At the DFT (PBEsol) level, the (110) surface of Ti4VPd3 (space group P4/mmm) (6.1 Å film) shows a computed VBM–CBM gap of 0.00 eV.
According to HISS, the (110) surface of HfS (space group I41md) (8.3 Å film) has a computed VBM–CBM gap of 0.30 eV.
At the hybrid DFT (HSE06) level, the (10-10) surface of ScPd4Ga2Al (space group R-3m) (5.1 Å film) shows a computed VBM–CBM gap of 0.00 eV.
According to SG4, the (110) surface of Ag2BiSbSe4 (space group Imma) (5.7 Å film) has a computed VBM–CBM gap of 1.00 eV.
According to MGGAC, the (101) surface of ordered In0.5Ga0.5Te (space group I4/mcm) (13.0 Å film) has a computed VBM–CBM gap of 0.26 eV.
At the hybrid DFT (HSE06) level, the (11-20) surface of AcCuO6Te (space group P312) (5.2 Å film) shows a computed VBM–CBM gap of 2.55 eV.
At the SOGGA level, the (001) surface of MoRuV (space group P4/nmm) (9.2 Å film) shows a computed VBM–CBM gap of 0.00 eV.
According to hybrid DFT (HSE06), the (001) surface of Ge6MoTi2 (space group C222) (6.7 Å film) has a computed VBM–CBM gap of 0.00 eV.
At the hybrid DFT (HSE06) level, Ga2In3Se2Te3 (space group I4/mmm) shows a computed VBM–CBM gap of 0.00 eV.
According to r2SCAN+D3(BJ)-ATM, the (100) surface of Cs2O4U (space group I4/mmm) (10.9 Å film) has a computed VBM–CBM gap of 1.20 eV.
According to HISS, the (010) surface of Ag2InMg8 (space group Imm2) (21.3 Å film) has a computed VBM–CBM gap of 0.00 eV.
According to vdW-DF-cx, HfO4V (space group C2/m) has a computed VBM–CBM gap of 0.31 eV.
At the hybrid DFT (HSE06) level, the (110) surface of CrW (space group Pm-3m) (6.4 Å film) shows a computed VBM–CBM gap of 0.00 eV.
At the DFT (r2SCAN) level, Ga2IrZr5 (space group I4/mmm) shows a computed VBM–CBM gap of 0.00 eV.
According to hybrid DFT (HSE06), the (010) surface of O4TiV (space group Imm2) (5.6 Å film) has a computed VBM–CBM gap of 1.83 eV.
According to AM05, Ga2La (space group P6/mmm) has a computed VBM–CBM gap of 0.00 eV. Experiment gives it a band gap of 0 eV (a metal, no gap).
At the hybrid DFT (HSE06) level, the (100) surface of Ca2GaPd2 (space group C2/c) (14.3 Å film) shows a computed VBM–CBM gap of 0.00 eV.
At the HSE12 level, a (111)-cut slab of Fr2I6Pt (about 13 Å thick (on the ordered crystal's own axes)) shows a computed VBM–CBM gap of 1.83 eV.
According to hybrid DFT (HSE06), the (010) surface of TaPt5 (space group Cmmm) (5.9 Å film) has a computed VBM–CBM gap of 0.00 eV.
According to hybrid DFT (HSE06), the (10-10) surface of Sc2TiZn6 (space group P6/mmm) (6.4 Å film) has a computed VBM–CBM gap of 0.00 eV.
At the hybrid DFT (HSE06) level, the (10-10) surface of Rh4Sc2SnZn (space group R-3m) (5.1 Å film) shows a computed VBM–CBM gap of 0.00 eV.
At the hybrid DFT (HSE06) level, the (110) surface of Heusler MnPd2Sn (8.9 Å film) shows a computed VBM–CBM gap of 0.00 eV.
According to HISS, the (100) surface of V7Mo2 (space group C2/m) (13.5 Å film) has a computed VBM–CBM gap of 0.00 eV.
At the DFT (PBEsol) level, the (010) surface of CGe2La2Mn2 (space group C2/m) (4.1 Å film) shows a computed VBM–CBM gap of 0.00 eV.
According to DFT (r2SCAN), the (001) surface of B1 SSr (12.0 Å film) has a computed VBM–CBM gap of 2.95 eV. Experiment gives bulk SSr (Fm-3m) a band gap of 4.1 eV (298 K).
According to mBEEF, Cd2HgS2Se (space group Cmc21) has a computed VBM–CBM gap of 0.98 eV.
According to hybrid DFT (HSE06), the (110) surface of La2O (space group P4/mmm) (7.7 Å film) has a computed VBM–CBM gap of 0.00 eV.
At the hybrid DFT (HSE06) level, ordered Mg0.2Cd0.8O (space group I4/m) shows a computed VBM–CBM gap of 1.29 eV.
According to hybrid DFT (HSE06), B11 AgTi has a computed VBM–CBM gap of 0.00 eV.
According to DFT (PBEsol), the (110) surface of IrMgSc2 (space group P4/mmm) (17.6 Å film) has a computed VBM–CBM gap of 0.00 eV.
According to hybrid DFT (HSE06), the (010) surface of Ag2SiTe3 (space group P21/c) (3.6 Å film) has a computed VBM–CBM gap of 2.16 eV.
At the HSE12 level, a (001)-cut slab of O4WZn (about 8 Å thick ({101} on the underlying tetragonal axes), with S for the outermost O) shows a computed VBM–CBM gap of 2.26 eV.